According to r2SCAN on r2SCAN+rVV10 geometries, a surface O atom (bonded to H and Hf, and to Si of the adsorbate; accepting an H bond from O; level with the adsorbate-free surface's top heavy atom) beside intact adsorbed SiH3(NEt2) on hydroxylated monoclinic HfO2(-111) surface (2.3 terminal OH/nm², 2.3 bridging OH/nm²) (coverage 0.76 per nm²) has a Bader charge of O (ground state) of -1.39 e and a Bader charge of O (with the core hole, counting its charge) of -0.90 e.